Computed values

Q: What does r2SCAN+rVV10//rev-vdW-DF2 give for the reaction CH4* → CH3* + H* on Ru/Si-terminated CsCl-type RuSi(110) precovered with 8.2 CH3 per nm² (cell cross-section 0.97 nm^2) (remark: the same calculation in rev-vdW-DF2 missed its lab check on clean surfaces' barriers; the surface itself rearranges; the barrier may be too high, as the path starts above the reactants' lowest state; the layer rearranges into a higher form than its reference, and a lower one may exist)?
A: The activation energy from the adsorbed reactant is 1.90 eV.

Q: What does transition-state theory on HSE06-D3(BJ)//r2SCAN+rVV10 with a ωB97M-V cluster correction give for the etch step (*C)3CH + H(g) → (*C)2CH2 + *C• (H• breaking the C-C back bond) on diamond(111), with one H on each top C atom (0.88 nm² cell) (remark: r2SCAN+rVV10 missed its lab check on barriers; a lower path may exist; semilocal DFT tends to lower or remove radicals' barriers)?
A: The log10 of the reaction rate per free site in s⁻¹ from the gas phase at 1 Torr and 25 °C is -36.4, the log10 of the reaction rate per free site in s⁻¹ from the gas phase at 1 Torr and 250 °C is -18.7 and the log10 of the reaction rate per free site in s⁻¹ from the gas phase at 1 Torr and 600 °C is -9.3.